{"formula": "CuCoP2O7", "sg": "No. 1", "xc": "r2SCAN+U", "shortest P–O bond length [angstrom]": 1.51, "shortest Cu–O bond length [angstrom]": 1.91, "shortest Co–O bond length [angstrom]": 1.96}
{"formula": "Ca6ZrS8", "sg": "No. 225", "xc": "r2SCAN", "shortest Zr–S bond length [angstrom]": 2.60, "shortest Ca–S bond length [angstrom]": 2.83}
{"formula": "gadolinium oxyselenide (Gd2O2Se)", "sg": "No. 164", "xc": "r2SCAN", "shortest Gd–O bond length [angstrom]": 2.31, "shortest Gd–Se bond length [angstrom]": 3.00}
{"formula": "Ag2AlF5", "sg": "No. 71", "xc": "r2SCAN", "shortest Al–F bond length [angstrom]": 1.79, "shortest Ag–F bond length [angstrom]": 2.42}
{"formula": "Ag2MgO4", "sg": "No. 88", "xc": "r2SCAN", "shortest Ag–O bond length [angstrom]": 1.99, "shortest Mg–O bond length [angstrom]": 2.15}
{"formula": "ordered Hg0.5Cd0.5Te0.5Se0.5", "sg": "No. 160", "xc": "r2SCAN+rVV10", "shortest Hg–Se bond length [angstrom]": 2.67, "shortest Cd–Se bond length [angstrom]": 2.69, "shortest Hg–Te bond length [angstrom]": 2.79}
{"formula": "barium uranate (BaUO4)", "sg": "No. 57", "xc": "r2SCAN", "shortest U–O bond length [angstrom]": 1.90, "shortest Ba–O bond length [angstrom]": 2.70}
{"formula": "La3AlCrS7", "sg": "No. 4", "xc": "r2SCAN", "shortest Al–S bond length [angstrom]": 2.21, "shortest Cr–S bond length [angstrom]": 2.46, "shortest La–S bond length [angstrom]": 2.87}
{"formula": "Mo3S3Br", "sg": "R-3", "xc": "r2SCAN", "shortest Mo–S bond length [angstrom]": 2.40, "shortest Mo–Br bond length [angstrom]": 2.65}
{"formula": "Eu2FeH6", "sg": "No. 225", "xc": "r2SCAN", "shortest Fe–H bond length [angstrom]": 1.62, "shortest Eu–H bond length [angstrom]": 2.58}
{"formula": "alpha-manganese molybdate", "xc": "r2SCAN+U", "shortest Mo–O bond length [angstrom]": 1.74, "shortest Mn–O bond length [angstrom]": 2.09}
{"formula": "ZnSiO3", "sg": "Pbca", "xc": "r2SCAN", "shortest Si–O bond length [angstrom]": 1.61, "shortest Zn–O bond length [angstrom]": 1.91}
{"formula": "NbSiO4", "sg": "No. 141", "xc": "r2SCAN", "shortest Si–O bond length [angstrom]": 1.62, "shortest Nb–O bond length [angstrom]": 2.15}
{"formula": "CaLa2HfO6", "sg": "No. 14", "xc": "r2SCAN", "shortest Hf–O bond length [angstrom]": 2.07, "shortest Ca–O bond length [angstrom]": 2.30, "shortest La–O bond length [angstrom]": 2.37}
{"formula": "FeTi3S6", "sg": "No. 163", "xc": "r2SCAN", "shortest Ti–S bond length [angstrom]": 2.42, "shortest Fe–S bond length [angstrom]": 2.47}
{"formula": "colquiriite-type LiCaCrF6", "xc": "r2SCAN+U", "shortest Cr–F bond length [angstrom]": 1.91, "shortest Li–F bond length [angstrom]": 2.01, "shortest Ca–F bond length [angstrom]": 2.27}
{"formula": "gadolinium oxybromide (GdOBr)", "sg": "No. 129", "xc": "r2SCAN+rVV10", "shortest Gd–O bond length [angstrom]": 2.26, "shortest Gd–Br bond length [angstrom]": 3.18}
{"formula": "K2CdCr2O8·2H2O", "sg": "No. 2", "xc": "r2SCAN", "shortest O–H bond length [angstrom]": 0.98, "shortest Cr–O bond length [angstrom]": 1.61, "shortest Cd–O bond length [angstrom]": 2.26, "shortest K–O bond length [angstrom]": 2.75}
{"formula": "Ba3Si4P6", "sg": "No. 11", "xc": "r2SCAN", "shortest Si–P bond length [angstrom]": 2.24, "shortest Ba–P bond length [angstrom]": 3.18}
{"formula": "Mg6Se5S", "sg": "No. 12", "xc": "r2SCAN", "shortest Mg–S bond length [angstrom]": 2.65, "shortest Mg–Se bond length [angstrom]": 2.70}
{"formula": "RbCr3O8", "sg": "No. 12", "xc": "r2SCAN+U", "shortest Cr–O bond length [angstrom]": 1.60, "shortest Rb–O bond length [angstrom]": 2.95}
{"formula": "iron(II) dithionate (FeS2O6)", "sg": "No. 2", "xc": "r2SCAN+U", "shortest S–O bond length [angstrom]": 1.46, "shortest Fe–O bond length [angstrom]": 2.06}
{"formula": "yttrium nickel borocarbide (YNi2B2C)", "sg": "No. 139", "xc": "r2SCAN", "shortest B–C bond length [angstrom]": 1.49, "shortest Ni–B bond length [angstrom]": 2.08, "shortest Y–C bond length [angstrom]": 2.49}
{"formula": "AgBiF5", "sg": "No. 15", "xc": "r2SCAN", "shortest Ag–F bond length [angstrom]": 2.06, "shortest Bi–F bond length [angstrom]": 2.20}
{"formula": "ordered Hg0.4Cd0.4Zn0.2Se", "sg": "No. 119", "xc": "r2SCAN+rVV10", "shortest Zn–Se bond length [angstrom]": 2.48, "shortest Cd–Se bond length [angstrom]": 2.63, "shortest Hg–Se bond length [angstrom]": 2.65}
{"formula": "V4Fe2Si5", "sg": "No. 72", "xc": "r2SCAN", "shortest Fe–Si bond length [angstrom]": 2.35, "NN Si–Si separation [angstrom]": 2.36, "shortest V–Si bond length [angstrom]": 2.36}
{"formula": "CrVW2O8", "sg": "Cmmm", "xc": "r2SCAN+U", "shortest W–O bond length [angstrom]": 1.91, "shortest Cr–O bond length [angstrom]": 1.98, "shortest V–O bond length [angstrom]": 1.98}
{"formula": "CuInTeS", "sg": "No. 24", "xc": "r2SCAN+rVV10", "shortest Cu–S bond length [angstrom]": 2.30, "shortest In–S bond length [angstrom]": 2.55, "shortest Cu–Te bond length [angstrom]": 2.59}
{"formula": "trivanadium heptoxide (V3O7)", "sg": "No. 59", "xc": "r2SCAN+U+rVV10", "shortest V–O bond length [angstrom]": 1.58}
{"formula": "YAuGeS3", "sg": "No. 62", "xc": "r2SCAN", "shortest Au–S bond length [angstrom]": 2.31, "shortest Ge–S bond length [angstrom]": 2.39, "shortest Y–S bond length [angstrom]": 2.74}
{"formula": "Ba2CuGaS4", "sg": "P21/m", "xc": "r2SCAN", "shortest Ga–S bond length [angstrom]": 2.27, "shortest Cu–S bond length [angstrom]": 2.32, "shortest Ba–S bond length [angstrom]": 3.14}
{"formula": "CaMgTe2", "sg": "No. 166", "xc": "r2SCAN+rVV10", "shortest Mg–Te bond length [angstrom]": 2.99, "shortest Ca–Te bond length [angstrom]": 3.15}